{"formula": "a-SiO2 with 4.1 surface OH sites per nm²", "case": "band of the O-H stretch of hydrogen-bonded OH bonded to Si (one mode per cell) at the reacting site after the step O-H* + (O)2MoCl3* → (O)3MoCl2* + HCl (earlier: MoCl5 binds at O-H and loses Cl as HCl, then the grafted group loses Cl as HCl to another O-H), lateral cell size 1.5 nm²", "xc": "r2SCAN+rVV10", "remark": "one small patch, and a learned potential made the glass; the product may have lower forms", "average length of the stretching bonds [Å]": 0.970, "k∥ (Cartesian, interatomic, along the bond) [eV/Å²]": 45.3, "H···O hydrogen-bond length [Å]": 1.99}
{"formula": "4H-SiC", "sg": "P63mc", "case": "Al on Si's site next to interstitial F, on the hexagonal site of Si, net spin 0 μB at charge 0 and 1 μB at charge -1, in a metastable form at charge 0", "xc": "HISS", "remark": "one charge is never the lowest (negative U); the carrier changes its orbital on the way; one vibration describes it poorly; such barriers missed their lab check, and real ones can be far lower", "classical hole trapping barrier from configuration-coordinate potential energy curves, defect charge -1 before capture [eV]": 0.00}